Simulation summary

SiC [Cmc21], B substituting for C (site 1 of 2), under +2% of biaxial strain in the (11-20) plane, 1 in 16 by TPSS (remark: doubtful: it includes the strain energy of another functional's geometry) => substitution energy 2.1 eV
CsAlO₂ [No. 141], Hg-for-Al substitution, -1% biaxial strain in the (001) plane, 1/8 doping by PBEsol (remark: doubtful) => substitution energy 9.2 eV
YPt₅ [No. 191], Sc-for-Y substitution, 1 of 6 replaced by r2SCAN => substitution energy 1.2 eV
AuCuSb₂ [No. 164], Co-for-Cu substitution, 1 of 9 replaced by PBEsol => substitution energy -0.4 eV
Zn₂C [No. 58], Co-for-Zn substitution, 1 of 16 replaced by AM05 (remark: doubtful: it includes the strain energy of another functional's geometry) => substitution energy 0.2 eV
Ga3AsSb2 [P3m1], Sn substituting for Sb (site 1 of 2), 1 in 8 by PBE => substitution energy 0.6 eV
Al₂AsP [No. 115], Ge-for-P substitution, 1 of 8 replaced by PBEsol (remark: doubtful) => substitution energy 2.1 eV
Pb₆SeTe₅ [No. 164], Sb-for-Pb substitution (site 3 of 3), 1 of 18 replaced by AM05 (remark: doubtful: it includes the strain energy of another functional's geometry) => substitution energy 1.4 eV
ScMnO₃ [No. 185], Y-for-Sc substitution (site 1 of 2), 1 of 6 replaced by LDA (remark: doubtful: it includes the strain energy of another functional's geometry) => substitution energy 0.0 eV
NbSnS₂Se₂ [No. 10], P-for-S substitution, 1 of 8 replaced by r2SCAN+rVV10 (remark: doubtful: it includes the strain energy of another functional's geometry) => substitution energy 1.7 eV
ZnCl2 [P42/nmc], Sb substituting for Zn, 1 in 8 by PBE+D3(BJ) => substitution energy 2.8 eV
SiGe [No. 186], Al-for-Si substitution (site 2 of 2), 1 of 16 replaced by AM05 (remark: doubtful: it includes the strain energy of another functional's geometry) => substitution energy 0.7 eV
Nb₂C [No. 164], P-for-C substitution, -1% biaxial strain in the (0001) plane, 1/9 doping by PBEsol => substitution energy 1.4 eV
WMoO₆ [No. 99], Nb-for-W substitution, 1 of 4 replaced by rVV10 (remark: doubtful: it includes the strain energy of another functional's geometry) => substitution energy 0.4 eV
SrAl₂Si₂ [No. 164], K-for-Sr substitution, 1 of 6 replaced by SevenNet-0 (machine-learned potential) => substitution energy 1.2 eV
ZrCuSi₂ [No. 129], Ge-for-Si substitution (8-fold site), 1 of 16 replaced by PBE (remark: doubtful: it includes the strain energy of another functional's geometry) => substitution energy 0.1 eV
Ge3Si3N8 [P-6], C substituting for N (next to 3 Ge), 1 in 16 by PBEsol => substitution energy 2.9 eV
cubic ZrOS, N-for-S substitution, 1 of 8 replaced by WC (remark: doubtful: it includes the strain energy of another functional's geometry) => substitution energy 2.9 eV
Hf₅C₃N₂ [No. 12], O-for-C substitution (site 1 of 2), 1 of 9 replaced by MACE-MPA-0 (machine-learned potential) => substitution energy -3.4 eV
MAX-phase Ti₂AlN, C-for-N substitution, 1 of 8 replaced by PBE (remark: doubtful: it includes the strain energy of another functional's geometry) => substitution energy 1.7 eV
defect chalcopyrite ZnIn₂Se₄, Hg-for-In substitution (site 1 of 2), 1 of 10 replaced by PBEsol => substitution energy 1.7 eV
pyrochlore La₂Ti₂O₇, Sn-for-Ti substitution, 1 of 8 replaced by PW91 (remark: doubtful: it includes the strain energy of another functional's geometry) => substitution energy 4.2 eV
TaNbMoP3 [R3], As substituting for P, 1 in 12 by PBEsol => substitution energy 0.9 eV
InAlN₂ [No. 156], Mg-for-Al substitution, 1 of 9 replaced by MACE-MPA-0+D3(BJ) (machine-learned potential) => substitution energy 1.6 eV
Ga₂TeSe [No. 187], S-for-Te substitution, 1 of 8 replaced by PET-OMat-S+D3(BJ) (machine-learned potential) => substitution energy -0.8 eV
Hf3NbN4 [Pm-3m], S substituting for N (next to 6 Hf), 1 in 16 by PBEsol => substitution energy 3.5 eV
Ga₄Al₂As₅Sb [No. 6], Ge-for-Sb substitution, 1 of 4 replaced by PET-MAD-S 1.6 (machine-learned potential) => substitution energy 0.7 eV
In₄GaAs₅ [No. 8], N-for-As substitution (site 1 of 5), 1 of 15 replaced by r2SCAN => substitution energy 1.3 eV
Ga4ScAlN6 [Cm], C substituting for N (site 2 of 6), 1 in 18 by r2SCAN+D3(BJ) => substitution energy 4.4 eV
RuPd₂NiGe₂ [No. 115], Mn-for-Ru substitution, 1 of 4 replaced by r2SCAN (remark: doubtful: it includes the strain energy of another functional's geometry) => substitution energy -0.7 eV
Ga₄Se₃S [No. 156], As-for-Se substitution (site 2 of 3), 1 of 12 replaced by PBE+D3(BJ) (remark: doubtful) => substitution energy 1.6 eV
Hf₂TiCN₂ [No. 107], Sn-for-Ti substitution, 1 of 5 replaced by PET-OMAD-S (machine-learned potential) => substitution energy 5.6 eV